When the (11-20) facet of Al4NiPtRu2 [R-3m, No. 166] (film 4.2 angstroms in thickness) is calculated with GGA-PBEsol, the surface energy per unit area is 2.2 J/m^2.

We ran DD-r2SCANH on BiTeO4 [Cc, No. 9] and found that its calculated largest gap near EF is 4.381 eV and its calculated HOMO-LUMO gap is 4.381 eV.

We ran TM on the (010) surface of CaZnAs [C2/m] (8.4 Å film) (remark: doubtful: it includes the strain energy of another functional's geometry) and found that its surface energy per unit area is 0.8 J/m^2.

We ran HSE06 hybrid DFT on the (110) surface of MoCo3Al2 [P4/mmm] (5.8 Å film) and found that its calculated Eg is 0.0 eV.

When Cl substituting for O in Mg2VO4 [Fd-3m] (1 in 16) is calculated with GGA-PBEsol, the substitution energy is 3.2 eV.

When Zr4TiO5 [C2/m] is calculated with MACE-MPA-0 (machine-learned potential), the E_f is -2.5 eV per atom.

We ran SevenNet-0 (machine-learned potential) on the (10-10) facet of NiPd2Sc3 [P-3m1, No. 164] (film 11.8 angstroms in thickness) and found that its surface energy per unit area is 1.1 J/m^2.

We ran r2SCAN meta-GGA on vanadium at the Si position in stannite ZnCu2SiTe4 (site fraction 1/4) and found that its substitution energy is -0.4 eV.

We ran DFT-LDA on the (100) facet of MgCaGe [Pnma, No. 62] (film 11.1 angstroms in thickness) (remark: doubtful) and found that its vacuum work function is 1.6 eV.

We ran AM05 on a neutral Pt-on-Al antisite (PtAl) (8-fold site) in Al2Ni2PtRu [P4mm, No. 99] (24-atom simulation cell) and found that its density of states N(E) averaged over approximately EF ± 0.4 eV is 0.887 states/eV per atom.

When Pt2Pd2Zr3As4 [Fmm2, No. 42] is calculated with TASK, the calculated Eg is 1.1 eV.

We ran rVV10 on Be substituting for Te (6-fold site) in β-As2Te3 [R-3m] (1 in 21) and found that its substitution energy is 2.6 eV.